Computed values

When Nd2Mn3Sb4S12 (space group P-1) is calculated with r²SCAN, the hole mass (at 9° from [1−10]) is 1.4 m_e, the hole mass (at 3° from c) is 2.8 m_e and the hole mass (at 28° from the normal to the bc plane) is 12 m_e.

We ran r2SCAN+U on Cs8Fe2O7 (space group P2_1/c, monoclinic) and found that its hole mass (at 14° from the normal to the bc plane) is 17 m_e, its hole mass (along b) is 23 m_e and its hole mass (at 14° from c) is 38 m_e.